r2SCANh run on CeNi2Al3 intermetallic [P6/mmm, hexagonal] finished: spin moment of Ce = 0.93 μB
r2SCAN run on CeRhAs (cerium rhodium arsenide) [Pnma, orthorhombic] finished: spin moment of Ce = 0.37 μB
HSE06+D3 run on Ce15B8N25 [R-3c] finished: spin moment of Ce = 0.92 μB
B3LYP run on C15 Pt2Ce finished: spin moment of Ce = 1.02 μB